Calculations on a Ga atom (bonded to 4 O; to 5 O without the defect; 2.38 Å from the defect) at interstitial H (charge +1; as a hydroxyl; nearest metals Ga at 2.4 Å, In at 2.7 Å, In at 2.8 Å, Ga at 3.1 Å and Ga at 3.3 Å) in amorphous InGaO_x (In/Ga = 1/1) with LAK on r2SCAN geometries (remark: such values missed their lab check; a learned potential made the glass) yield a C_Q(⁷¹Ga) of -15.2 MHz.